Formula, Symmetry, System, Functional, Ionization potential (IP) [eV], measured
LiSiON, Pca21, (010) surface, DFT (r2SCAN), 5.89, -
wurtzite GaP, P63mc, (10-10) facet, DFT (r2SCAN), 5.42, GaP (F-43m): ionisation energy 5.86 eV
Al2CS, R-3m, (0001) facet, DFT (r2SCAN), 5.84, -
orthorhombic BiFeO3, -, (120) facet, r²SCAN+U, 5.67, -